First-principles data

| compound | symmetry | theory | result |
|---|---|---|---|
| AgAs2 | Pca2_1, no. 29 | r2SCAN meta-GGA | lattice contribution to the thermal conductivity along a at 300 K (Boltzmann transport, r2SCAN functional) 0.83 W/m·K; κph(300 K) parallel to b from the Peierls–Boltzmann equation at the r²SCAN level 0.83 W/m·K; c-axis lattice thermal conductivity at 300 K from the Boltzmann transport equation with r2SCAN 0.47 W/m·K; Λ at κ_cum/κL = 0.5 (r2SCAN phonon BTE, 300 K) 24.2 nm; average LTC at 300 K excluding isotope scattering, from r2SCAN Boltzmann transport calculations 0.71 W/m·K; 4-phonon to total scattering rate ratio for heat-carrying modes (phonon BTE, r2SCAN, 300 K) 18.0 % |
| ordered ZnGe0.5Si0.5As2 | I-4, no. 82 | r2SCAN meta-GGA | E_f -0.25 eV atom⁻¹ |